Simulation summary

- triclinic V₃O₅ (P1̄): r2SCAN+U shifted to the HSE06 gap RI (long-wavelength limit) 2.63, optical dielectric constant 6.92, refractive index at 589 nm 3.31, long-wavelength Δn 0.291, birefringence at 589 nm 0.733, optical absorption edge at 1 μm⁻¹ (direct transitions only) 1.88 eV [expt.: V3O5 (semiconducting low-temperature phase, P2/c): electronic permittivity = 3.3 (single crystal, 296 K, reflectance spectra)]